First-principles data

Crystal, Space group, System, Method, Remark, Result
CaPtGe, P213, -, BEEF-vdW, -, density of states within about 0.4 eV of the Fermi level 0.339 states/eV per atom
Sc5Cu4Al, P4/mmm, -, DFT-HSE06, -, calculated band gap 0.00 eV
Li2BaGeO4(100), "I-42m, no. 121", 13.4 Å thin film, DFT-r2SCAN, -, surface energy 0.88 J/m²
RhCo3, Pm-3m, -, DFT-r2SCAN, doubtful, bulk modulus 212 GPa
SnGe4C, "I-4m2, no. 119", "As-on-Ge substitution (next to 2 Ge and 2 Sn), 1/20 substitution", DFT-PBEsol, -, density of states within about 0.4 eV of the Fermi level 0.226 states/eV per atom
Sc6As2S, "C2/m, no. 12", -, BEEF-vdW, -, density of states within about 0.2 eV of the Fermi level 1.020 states/eV per atom
BaFeN3, P-1, "neutral N vacancy (site 1 of 3), 30-atom cell", DFT-PBEsol, -, mean outward shift of the defect site's first shell of neighbours 0.525 Å; largest shift of a host atom 1.654 Å
pyrite-type GeN2, -, "Be-on-Ge substitution, 1/16 substitution", r2SCAN+D3(BJ), -, substitution energy 0.71 eV